Computed values

crystal & space group & case & method & remark & result \\
\hline
niobium boride Nb$_2$B$_3$ & Cmcm & no grain boundaries, completely diffuse surface scattering, orientation average & r2SCAN + spin-orbit coupling + a Boltzmann size-effect model & not checked against measurements; its bulk resistivity comes from a calculation that missed its lab check & square-wire resistivity at 295 K (5 nm wide) 35.5 μΩ cm; square-wire resistivity at 295 K (10 nm wide) 23.8 μΩ cm; square-wire resistivity at 295 K (20 nm wide) 18.0 μΩ cm; square-wire resistivity at 295 K (50 nm wide) 14.6 μΩ cm \\
Heusler Pd2ScAl & Fm-3m & averaged over orientations, single crystal with fully diffuse surfaces & r2SCAN + spin-orbit coupling + a Boltzmann size-effect model & not checked against measurements; its bulk resistivity comes from a calculation that missed its lab check; the lattice has imaginary phonons at 295 K in one or more functionals & square-wire resistivity at 295 K (5 nm wide) 43.3 μΩ cm; square-wire resistivity at 295 K (10 nm wide) 32.1 μΩ cm; square-wire resistivity at 295 K (20 nm wide) 26.6 μΩ cm; square-wire resistivity at 295 K (50 nm wide) 23.5 μΩ cm \\
A15 Mo$_3$Ge & - & single-crystalline, (001) top surface, in-plane current with I ⟂ [100], specularity parameter p = 0 at all surfaces & r2SCAN + a Boltzmann size-effect model & not checked against measurements; its bulk resistivity comes from a calculation that missed its lab check & square-wire resistivity at 295 K (5 nm wide) 34.9 μΩ cm; square-wire resistivity at 295 K (10 nm wide) 24.6 μΩ cm; square-wire resistivity at 295 K (20 nm wide) 19.6 μΩ cm \\
Au-Al compound AuAl & P2$_1$/m & single-crystalline, (111) top surface, in-plane current with I ⟂ [1$\bar{1}$0], specularity parameter p = 0 at all surfaces & r2SCAN + a Boltzmann size-effect model & not checked against measurements; its bulk resistivity comes from a calculation that missed its lab check & square-wire resistivity at 295 K (5 nm wide) 27.2 μΩ cm; square-wire resistivity at 295 K (10 nm wide) 18.2 μΩ cm; square-wire resistivity at 295 K (20 nm wide) 13.6 μΩ cm \\
Cu3Al & Pmmn & (100) top surface, current in that plane and perpendicular to [001], single crystal with fully diffuse surfaces, with the a axis shorter than b & r2SCAN + a Boltzmann size-effect model & not checked against measurements; its bulk resistivity comes from a calculation that missed its lab check & square-wire resistivity at 295 K (5 nm wide) 20.9 μΩ cm; square-wire resistivity at 295 K (10 nm wide) 13.3 μΩ cm; square-wire resistivity at 295 K (20 nm wide) 9.28 μΩ cm \\
lanthanum osmium silicide LaOs$_2$Si$_2$ & I4/mmm & monocrystalline with (101) top facet, current flow along [010], zero surface specularity & r2SCAN + a Boltzmann size-effect model & not checked against measurements; its bulk resistivity comes from a calculation that missed its lab check & square-wire resistivity at 295 K (5 nm wide) 80.3 μΩ cm; square-wire resistivity at 295 K (10 nm wide) 53.1 μΩ cm; square-wire resistivity at 295 K (20 nm wide) 39.3 μΩ cm \\
strontium nickel germanide SrNi$_2$Ge & P6$_3$/mmc & single-crystalline, (10$\bar{1}$0) top surface, in-plane current with I ⟂ [$\bar{1}$2$\bar{1}$0], specularity parameter p = 0 at all surfaces & r2SCAN + a Boltzmann size-effect model & not checked against measurements; its bulk resistivity comes from a calculation that missed its lab check & square-wire resistivity at 295 K (5 nm wide) 445 μΩ cm; square-wire resistivity at 295 K (10 nm wide) 260 μΩ cm; square-wire resistivity at 295 K (20 nm wide) 169 μΩ cm \\
iridium oxide IrO$_2$ & P4$_2$/mnm & single-crystalline, (101) top surface, in-plane current with I ⟂ [010], specularity parameter p = 0 at all surfaces & r2SCAN + a Boltzmann size-effect model & not checked against measurements; its bulk resistivity comes from a calculation that missed its lab check & square-wire resistivity at 295 K (5 nm wide) 36.6 μΩ cm; square-wire resistivity at 295 K (10 nm wide) 22.5 μΩ cm; square-wire resistivity at 295 K (20 nm wide) 15.4 μΩ cm \\
MgCu$_2$ Laves phase & - & no grain boundaries, completely diffuse surface scattering, orientation average & r2SCAN + a Boltzmann size-effect model & not checked against measurements; its bulk resistivity comes from a calculation that missed its lab check & square-wire resistivity at 295 K (5 nm wide) 20.5 μΩ cm; square-wire resistivity at 295 K (10 nm wide) 12.5 μΩ cm; square-wire resistivity at 295 K (20 nm wide) 8.45 μΩ cm; square-wire resistivity at 295 K (50 nm wide) 5.97 μΩ cm \\
NbRh3 & P63/mmc & averaged over orientations, single crystal with fully diffuse surfaces & PBEsol + a Boltzmann size-effect model & not checked against measurements; its bulk resistivity comes from a calculation that missed its lab check & square-wire resistivity at 295 K (5 nm wide) 29.3 μΩ cm; square-wire resistivity at 295 K (10 nm wide) 19.6 μΩ cm; square-wire resistivity at 295 K (20 nm wide) 14.7 μΩ cm; square-wire resistivity at 295 K (50 nm wide) 11.7 μΩ cm \\
L12 Mg$_3$In & Pm$\bar{3}$m & monocrystalline with (001) top facet, current flow along [100], zero surface specularity & r2SCAN + a Boltzmann size-effect model & not checked against measurements; its bulk resistivity comes from a calculation that missed its lab check & square-wire resistivity at 295 K (5 nm wide) 24.6 μΩ cm; square-wire resistivity at 295 K (10 nm wide) 15.3 μΩ cm; square-wire resistivity at 295 K (20 nm wide) 10.6 μΩ cm \\
TiB & Pnma & (110) top surface, current along [001], single crystal with fully diffuse surfaces & r2SCAN + a Boltzmann size-effect model & not checked against measurements; its bulk resistivity comes from a calculation that missed its lab check & square-wire resistivity at 295 K (5 nm wide) 57.0 μΩ cm; square-wire resistivity at 295 K (10 nm wide) 38.7 μΩ cm; square-wire resistivity at 295 K (20 nm wide) 29.8 μΩ cm \\
CsCl-type PdAl & - & monocrystalline with (110) top facet, current flow along [001], zero surface specularity & r2SCAN + a Boltzmann size-effect model & not checked against measurements; its bulk resistivity comes from a calculation that missed its lab check & square-wire resistivity at 295 K (5 nm wide) 24.4 μΩ cm; square-wire resistivity at 295 K (10 nm wide) 16.5 μΩ cm; square-wire resistivity at 295 K (20 nm wide) 12.1 μΩ cm \\
L21 Ni$_2$ZnGe & - & single-crystalline, (110) top surface, in-plane current with I ⟂ [1$\bar{1}$0], specularity parameter p = 0 at all surfaces & r2SCAN + a Boltzmann size-effect model & not checked against measurements; its bulk resistivity comes from a calculation that missed its lab check & square-wire resistivity at 295 K (5 nm wide) 32.6 μΩ cm; square-wire resistivity at 295 K (10 nm wide) 23.6 μΩ cm; square-wire resistivity at 295 K (20 nm wide) 18.8 μΩ cm \\
hafnium ruthenium phosphide HfRuP & P$\bar{6}$2m & single-crystalline, (11$\bar{2}$0) top surface, in-plane current with I ⟂ [0001], specularity parameter p = 0 at all surfaces & PBEsol + a Boltzmann size-effect model & not checked against measurements; its bulk resistivity comes from a calculation that missed its lab check; the lattice has imaginary phonons at 295 K in one or more functionals; the mean free path is too short for Boltzmann transport to be reliable & square-wire resistivity at 295 K (5 nm wide) 502 μΩ cm; square-wire resistivity at 295 K (10 nm wide) 461 μΩ cm; square-wire resistivity at 295 K (20 nm wide) 442 μΩ cm \\
CaNiN & P42/mmc & (001) top surface, current along [100], single crystal with fully diffuse surfaces & r2SCAN + a Boltzmann size-effect model & not checked against measurements; its bulk resistivity comes from a calculation that missed its lab check & square-wire resistivity at 295 K (5 nm wide) 6.79 μΩ cm; square-wire resistivity at 295 K (10 nm wide) 4.77 μΩ cm; square-wire resistivity at 295 K (20 nm wide) 3.73 μΩ cm \\
beta-ZrSi & - & no grain boundaries, completely diffuse surface scattering, orientation average & RPBE + a Boltzmann size-effect model & not checked against measurements; its bulk resistivity comes from a calculation that missed its lab check & square-wire resistivity at 295 K (5 nm wide) 62.4 μΩ cm; square-wire resistivity at 295 K (10 nm wide) 38.1 μΩ cm; square-wire resistivity at 295 K (20 nm wide) 25.7 μΩ cm; square-wire resistivity at 295 K (50 nm wide) 18.2 μΩ cm \\
B2 RuAl & Pm-3m & (111) top surface, current along [10-1], single crystal with fully diffuse surfaces & r2SCAN + a Boltzmann size-effect model & not checked against measurements; its bulk resistivity comes from a calculation that missed its lab check & square-wire resistivity at 295 K (5 nm wide) 18.3 μΩ cm; square-wire resistivity at 295 K (10 nm wide) 12.5 μΩ cm; square-wire resistivity at 295 K (20 nm wide) 9.46 μΩ cm \\
L10 PdCd & - & single-crystalline, (001) top surface, in-plane current with I ⟂ [100], specularity parameter p = 0 at all surfaces & r2SCAN + a Boltzmann size-effect model & not checked against measurements; its bulk resistivity comes from a calculation that missed its lab check & square-wire resistivity at 295 K (5 nm wide) 45.9 μΩ cm; square-wire resistivity at 295 K (10 nm wide) 25.3 μΩ cm; square-wire resistivity at 295 K (20 nm wide) 14.8 μΩ cm \\
C14 ReBe$_2$ & - & no grain boundaries, completely diffuse surface scattering, orientation average & PBEsol + a Boltzmann size-effect model & not checked against measurements; its bulk resistivity comes from a calculation that missed its lab check & square-wire resistivity at 295 K (5 nm wide) 34.6 μΩ cm; square-wire resistivity at 295 K (10 nm wide) 24.5 μΩ cm; square-wire resistivity at 295 K (20 nm wide) 19.5 μΩ cm; square-wire resistivity at 295 K (50 nm wide) 16.7 μΩ cm \\
L12 TiIr3 & Pm-3m & averaged over orientations, single crystal with fully diffuse surfaces & r2SCAN + spin-orbit coupling + a Boltzmann size-effect model & not checked against measurements; its bulk resistivity comes from a calculation that missed its lab check & square-wire resistivity at 295 K (5 nm wide) 31.4 μΩ cm; square-wire resistivity at 295 K (10 nm wide) 22.7 μΩ cm; square-wire resistivity at 295 K (20 nm wide) 18.3 μΩ cm; square-wire resistivity at 295 K (50 nm wide) 15.7 μΩ cm \\
Hf2PbC & P63/mmc & (11-20) top surface, current in that plane and perpendicular to [1-100], single crystal with fully diffuse surfaces & r2SCAN + a Boltzmann size-effect model & not checked against measurements; its bulk resistivity comes from a calculation that missed its lab check & square-wire resistivity at 295 K (5 nm wide) 129 μΩ cm; square-wire resistivity at 295 K (10 nm wide) 91.0 μΩ cm; square-wire resistivity at 295 K (20 nm wide) 71.2 μΩ cm \\
Ca2Pd3Ge & R-3m & averaged over orientations, single crystal with fully diffuse surfaces & RPBE + a Boltzmann size-effect model & not checked against measurements; its bulk resistivity comes from a calculation that missed its lab check & square-wire resistivity at 295 K (5 nm wide) 63.2 μΩ cm; square-wire resistivity at 295 K (10 nm wide) 39.6 μΩ cm; square-wire resistivity at 295 K (20 nm wide) 27.5 μΩ cm; square-wire resistivity at 295 K (50 nm wide) 20.4 μΩ cm \\
nickel boride Ni$_2$B & I4/mcm & no grain boundaries, completely diffuse surface scattering, orientation average & RPBE + a Boltzmann size-effect model & not checked against measurements; its bulk resistivity comes from a calculation that missed its lab check & square-wire resistivity at 295 K (5 nm wide) 27.1 μΩ cm; square-wire resistivity at 295 K (10 nm wide) 18.2 μΩ cm; square-wire resistivity at 295 K (20 nm wide) 13.8 μΩ cm; square-wire resistivity at 295 K (50 nm wide) 11.2 μΩ cm \\